Computed values

Calculations on a neutral V_Pd center (13-fold site) in tetragonal Pd₃Al in No. 127 (32-atom supercell) with r2SCAN+SOC yield a density of states within about 0.4 eV of the Fermi level of 0.503 states/eV per atom. Calculations on a P_Se center in tetragonal La₂AsSe in No. 123 (substitution level 1/8) with r²SCAN yield a density of states within about 0.4 eV of the Fermi level of 0.356 states/eV per atom. Calculations on a S_Te center in trigonal HfPtSe₂Te₂ in No. 164 (substitution level 1/8) with r2SCAN+rVV10+SOC yield a density of states within about 0.4 eV of the Fermi level of 0.163 states/eV per atom. Calculations on tetragonal Pd₂ZnIn in No. 123 with r2SCAN+D3(BJ) yield a density of states within about 0.4 eV of the Fermi level of 0.364 states/eV per atom. With vdW-DF3-opt2, we obtain for a neutral V_In center in cubic ScIr₂In in No. 225 (32-atom supercell) (remark: doubtful: the average over energy may be far from the value at the Fermi level itself, and can even change the other way) a density of states within about 0.4 eV of the Fermi level of 0.317 states/eV per atom. Calculations on a P_C center (next to 6 Ta) in tetragonal Ta₄VC₅ in No. 139 (substitution level 1/25) with r²SCAN (remark: doubtful: the cells may differ in a second way, such as a distortion that only some of them made, so their differences needn't come from the stated change) yield a density of states within about 0.4 eV of the Fermi level of 0.386 states/eV per atom. Calculations on Mn7VB8 in P-1 (middle pair) with r2SCAN+rVV10 yield a density of states within about 0.4 eV of the Fermi level of 0.413 states/eV per atom, a spin polarisation near the Fermi level of 17.78 %, a net spin moment of the cell of 29.76 μB and a largest spin moment on one atom of 2.325 μB. Calculations on tetragonal Nb₄AlB in No. 124 with HSE12 yield a density of states within about 0.4 eV of the Fermi level of 0.398 states/eV per atom. Calculations on a neutral Vac_O center (next to 2 Sb and 1 V) in tetragonal SbVO₄ in No. 109 (24-atom supercell) with GGA-PBEsol yield a density of states within about 0.4 eV of the Fermi level of 0.311 states/eV per atom, a spin polarisation near the Fermi level of 87.14 %, a net spin moment of the cell of 5.997 μB and a largest spin moment on one atom of 1.401 μB. With r²SCAN, we obtain for Cu substituting for Pd in CoPdNi2 in P-6m2 (1 in 9) a density of states within about 0.4 eV of the Fermi level of 1.040 states/eV per atom, a spin polarisation near the Fermi level of -68.17 % and a largest spin moment on one atom of 2.088 μB. With r²SCAN, we obtain for monoclinic Nb₂MoCrN₄ in No. 12 a density of states within about 0.4 eV of the Fermi level of 0.191 states/eV per atom and a largest spin moment on one atom of 2.402 μB. With GGA-PBEsol, we obtain for rhombohedral Fe₂O₃ in No. 167 a density of states within about 0.4 eV of the Fermi level of 0.766 states/eV per atom, a spin polarisation near the Fermi level of -77.12 % and a largest spin moment on one atom of 0.939 μB. Measurements on Fe2O3 (α, corundum, R-3c) find an ordered moment of 5 μB (for Fe). Calculations on hexagonal ZrNi₆Si₆ in No. 191 with DFT-LDA (remark: doubtful: the average over energy may be far from the value at the Fermi level itself, and can even change the other way) yield a density of states within about 0.4 eV of the Fermi level of 0.562 states/eV per atom. With HSE, we obtain for orthorhombic SrCuO₂ a density of states within about 0.4 eV of the Fermi level of 0.119 states/eV per atom. Calculations on a neutral Hᵢ center in trigonal W₃CrCN₃ in No. 156 (32-atom supercell) with r²SCAN yield a density of states within about 0.4 eV of the Fermi level of 0.523 states/eV per atom. Calculations on tetragonal ScTi₄Rh₅ in No. 123 with AM05 yield a density of states within about 0.4 eV of the Fermi level of 1.091 states/eV per atom. Calculations on a neutral Si-on-Cu antisite (next to 2 Cu and 1 Si) in Ca3Cu4Si2 in C2/m (27-atom cell) with DFT-LDA yield a density of states within about 0.4 eV of the Fermi level of 0.429 states/eV per atom. Calculations on a neutral V_Pd center (site 3 of 3) in tetragonal La₂Pd₄Ga₃Al in No. 115 (30-atom supercell) with optB88-vdW yield a density of states within about 0.4 eV of the Fermi level of 0.695 states/eV per atom. With r2SCAN+SOC, we obtain for an Ag_Hf center (13-fold site) in tetragonal Hf₅Te₄ in No. 87 (substitution level 1/15) a density of states within about 0.4 eV of the Fermi level of 0.576 states/eV per atom. With vdW-DF2, we obtain for an Au_Pd center (next to 4 Cu, 4 Mg and 6 Pd) in tetragonal Mg₄Pd₅Cu in No. 123 (substitution level 1/20) a density of states within about 0.4 eV of the Fermi level of 0.331 states/eV per atom. Calculations on tetragonal Ta₅WPt₂ in No. 115 with GGA-PBEsol yield a density of states within about 0.4 eV of the Fermi level of 0.980 states/eV per atom and an energy of mixing from W3Pt and Ta3Pt in the Pm-3n structure of -0.447 meV/atom. Calculations on a neutral Vac_V center in tetragonal VMo₅Ge₂ in No. 115 (32-atom supercell) with HSE yield a density of states within about 0.4 eV of the Fermi level of 0.416 states/eV per atom. Calculations on a neutral Zr_Co center in trigonal Zr₃Co₂In₃ in No. 157 (24-atom supercell) with r2SCAN+rVV10 yield a density of states within about 0.4 eV of the Fermi level of 0.655 states/eV per atom. With WC, we obtain for a Sc_Al center (6-fold site) in delta-Al₃Ni₂ in No. 164 (substitution level 1/18) a density of states within about 0.4 eV of the Fermi level of 0.306 states/eV per atom. Calculations on a neutral V_Co center in tetragonal RuCoNiAl in No. 119 (32-atom supercell) with GGA-PBEsol yield a density of states within about 0.4 eV of the Fermi level of 1.150 states/eV per atom, a spin polarisation near the Fermi level of -20.61 %, a net spin moment of the cell of 16.88 μB and a largest spin moment on one atom of 1.407 μB. Calculations on a Se_Te center in cubic MgPtTe in No. 216 (substitution level 1/8) with revTPSS yield a density of states within about 0.4 eV of the Fermi level of 0.186 states/eV per atom. Calculations on a Ni_Cu center (4-fold site) in monoclinic Sr₃Cu₉Al₂ in No. 12 (substitution level 1/18) with GGA-PBEsol yield a density of states within about 0.4 eV of the Fermi level of 0.444 states/eV per atom. With GGA-PBEsol, we obtain for Au substituting for Pd in Sc4PdNi3 in R-3m (1 in 4) a density of states within about 0.4 eV of the Fermi level of 0.698 states/eV per atom. With HSE, we obtain for a neutral V_Os center in trigonal HfOsAs in No. 157 (27-atom supercell) a density of states within about 0.4 eV of the Fermi level of 0.288 states/eV per atom. Calculations on a Ga_B center (site 1 of 3) in ω-WB₂ (12.5% Ga doping) with rev-vdW-DF2 yield a density of states within about 0.4 eV of the Fermi level of 0.377 states/eV per atom. Calculations on a neutral V_Si center (site 2 of 3) in tetragonal La₂Rh₃AlSi₄ in No. 115 (30-atom supercell) with TM (remark: doubtful: the average over energy may be far from the value at the Fermi level itself, and can even change the other way) yield a density of states within about 0.4 eV of the Fermi level of 0.572 states/eV per atom. With r²SCAN, we obtain for trigonal Nb₁₀Ga₆C in No. 162 a density of states within about 0.4 eV of the Fermi level of 0.515 states/eV per atom.